Compound & Case & Method & Remark & Result \\
\hline
amorphous InGaZnO4 & In atom (neighbours O at 2.07, 2.12, 2.13, 2.16 and 2.18 Å; nearest metal Zn at 3.19 Å; 4.91 Å from the defect) at an O vacancy holding one H (charge 0; as H on metal; the missing O was bonded to 2 In and 1 Zn; nearest metals In at 2.0 Å, In at 2.0 Å, Zn at 2.2 Å, Ga at 2.9 Å and Ga at 3.0 Å) & LAK on r2SCAN geometries & a learned potential made the glass; it may ionize in a larger cell; this form is never the stable one in HSE06 & s-channel spin population in the atom's projector augmented-wave sphere 0.002 electrons; p contribution to the atom's net spin in its projector augmented-wave (PAW) sphere 0.001 electrons; net spin of d character in the atom's projector augmented-wave sphere 0.000 electrons \\
amorphous Ga-Zn oxide (Ga:Zn = 2:1) & O atom (neighbours Ga at 1.83 Å (which has 3 O), Zn at 1.90 Å (3 O), Zn at 1.92 Å (4 O); 2.26 Å from the defect) at an O vacancy holding one H (charge 0; as H on metal; the missing O was bonded to 2 Ga and 1 Zn; nearest metals Ga at 1.7 Å, Ga at 1.9 Å, Zn at 2.0 Å, Zn at 3.1 Å and Ga at 3.3 Å) & r2SCAN & a learned potential made the glass; it may ionize in a larger cell; this form is never the stable one in HSE06 & s-channel spin population in the atom's projector augmented-wave sphere 0.003 electrons; p contribution to the atom's net spin in its projector augmented-wave (PAW) sphere 0.040 electrons \\
amorphous In-Ga-Zn oxide (In:Ga:Zn = 2:3:1) & H atom (neighbours Ga at 1.62 Å (which has 3 O), In at 2.17 Å (5 O); nearest O at 2.66 and 2.78 Å) at an O vacancy holding one H (charge 0; as H on metal; the missing O was bonded to 1 In, 2 Ga and 1 Zn; nearest metals Ga at 1.8 Å, Ga at 2.2 Å, In at 2.4 Å, Zn at 2.9 Å and Ga at 3.6 Å) & HSE06 on r2SCAN geometries & a learned potential made the glass; it may ionize in a larger cell; this form is never the stable one in HSE06 & s-channel spin population in the atom's projector augmented-wave sphere 0.001 electrons \\
amorphous Ga-Zn oxide (Ga:Zn = 5:1) & O atom (neighbours Ga at 1.78 Å (which has 4 O), Ga at 1.82 Å (4 O); 2.51 Å from the defect) at an O vacancy with two H 3.8 and 4.0 Å away (charge +1; as unbonded H and H on metal; the missing O was bonded to 3 Ga; the metals nearest to the vacant site are Ga at 1.7 Å, Ga at 2.1 Å, Ga at 2.5 Å, Ga at 3.0 Å and Ga at 3.4 Å) & HSE06 on r2SCAN geometries & a learned potential made the glass; this form is never the stable one in HSE06 & s-channel spin population in the atom's projector augmented-wave sphere 0.002 electrons; p contribution to the atom's net spin in its projector augmented-wave (PAW) sphere 0.061 electrons \\
In-Ga-Zn oxide (amorphous, 1:1:4 metal atomic ratio) & Ga atom (neighbours O at 1.86, 1.87 and 1.89 Å; nearest metal Zn at 2.90 Å; 1.8 Å from the defect) with the most spin in its sphere at an O vacancy holding one H (charge 0; as H on metal; the missing O was bonded to 1 Ga and 2 Zn; nearest metals Zn at 1.7 Å, Ga at 1.8 Å, Zn at 2.1 Å, Zn at 3.1 Å and Zn at 3.2 Å) & LAK on r2SCAN geometries & a learned potential made the glass; it may ionize in a larger cell; this form is never the stable one in HSE06 & s-channel spin population in the atom's projector augmented-wave sphere 0.148 electrons; p contribution to the atom's net spin in its projector augmented-wave (PAW) sphere 0.118 electrons; net spin of d character in the atom's projector augmented-wave sphere 0.000 electrons \\
amorphous Ga2O3 & Ga atom (neighbours O at 1.90, 2.01, 2.01, 2.05 and 2.18 Å; H at 1.73 Å; nearest metal Ga at 2.96 Å; 1.73 Å from the defect) at an O vacancy with one H 3.4 Å away (charge 0; as H on metal; the missing O was bonded to 3 Ga; the metals nearest to the vacant site are Ga at 2.2 Å, Ga at 2.4 Å, Ga at 2.6 Å, Ga at 3.1 Å and Ga at 3.3 Å) & r2SCAN & a learned potential made the glass; this form is never the stable one in HSE06 & s-channel spin population in the atom's projector augmented-wave sphere 0.002 electrons; p contribution to the atom's net spin in its projector augmented-wave (PAW) sphere 0.002 electrons; net spin of d character in the atom's projector augmented-wave sphere 0.002 electrons \\
In-Ga-Zn oxide (amorphous, 1:3:6 metal atomic ratio) & Ga atom (neighbours O at 1.82, 1.89 and 1.93 Å; nearest metal Zn at 2.72 Å; 2.33 Å from the defect) with the most spin in its sphere at an O vacancy holding one H (charge 0; as H on metal; the missing O was bonded to 1 In, 2 Ga and 1 Zn; nearest metals Zn at 1.7 Å, Ga at 1.9 Å, Ga at 2.3 Å, In at 2.7 Å and Ga at 3.2 Å) & LAK on r2SCAN geometries & a learned potential made the glass; it may ionize in a larger cell; this form is never the stable one in HSE06 & s-channel spin population in the atom's projector augmented-wave sphere 0.115 electrons; p contribution to the atom's net spin in its projector augmented-wave (PAW) sphere 0.093 electrons; net spin of d character in the atom's projector augmented-wave sphere 0.012 electrons \\
indium gallium oxide (amorphous, 1 In per 1 Ga) & Ga atom (neighbours O at 1.84 and 1.92 Å; H at 1.63 Å; nearest metal In at 2.88 Å; 1.63 Å from the defect) with the most spin in its sphere at an O vacancy holding one H (charge 0; as H on metal; the missing O was bonded to 3 In and 1 Ga; nearest metals Ga at 1.7 Å, In at 2.2 Å, In at 2.7 Å, In at 2.8 Å and Ga at 3.5 Å) & r2SCAN & a learned potential made the glass; this form is never the stable one in HSE06 & s-channel spin population in the atom's projector augmented-wave sphere 0.110 electrons; p contribution to the atom's net spin in its projector augmented-wave (PAW) sphere 0.118 electrons; net spin of d character in the atom's projector augmented-wave sphere 0.007 electrons \\
indium gallium oxide (amorphous, 1 In per 5 Ga) & Ga atom (neighbours O at 1.78, 1.79 and 1.87 Å; nearest metal Ga at 2.73 Å; 1.78 Å from the defect) at an O vacancy with one H 3.9 Å away (charge 0; as H on metal; the missing O was bonded to 1 In and 2 Ga; the metals nearest to the vacant site are Ga at 1.8 Å, In at 1.8 Å, Ga at 2.3 Å, In at 3.3 Å and Ga at 3.5 Å) & HSE06 on r2SCAN geometries & a learned potential made the glass; this form is never the stable one in HSE06 & s-channel spin population in the atom's projector augmented-wave sphere 0.023 electrons; p contribution to the atom's net spin in its projector augmented-wave (PAW) sphere 0.052 electrons; net spin of d character in the atom's projector augmented-wave sphere 0.018 electrons \\
amorphous In-Ga-Zn oxide (In:Ga:Zn = 1:1:2) & Ga atom (neighbours O at 1.83, 1.85, 1.88 and 1.91 Å; nearest metal Zn at 3.17 Å; 4.55 Å from the defect) at an O vacancy holding one H (charge 0; as H on metal; the missing O was bonded to 2 Ga and 1 Zn; nearest metals Ga at 1.5 Å, Zn at 2.0 Å, In at 3.0 Å, Zn at 3.2 Å and Zn at 3.3 Å) & LAK on r2SCAN geometries & a learned potential made the glass; this form is never the stable one in HSE06 & s-channel spin population in the atom's projector augmented-wave sphere 0.006 electrons; p contribution to the atom's net spin in its projector augmented-wave (PAW) sphere 0.005 electrons; net spin of d character in the atom's projector augmented-wave sphere 0.001 electrons \\